DFT results

TiN(001)/m-HfO2(010)/TiN(001) stack with 3.7 excess O nm⁻² and an interstitial H (2.7 Å inside the electrode from interface 1, 9.4×10¹³ per cm²) was studied in r²SCAN (remark: one site in one model; only its sign was checked against measurements), where its shift of the electron barrier (positive if the effective work function rises) equals -0.02 eV.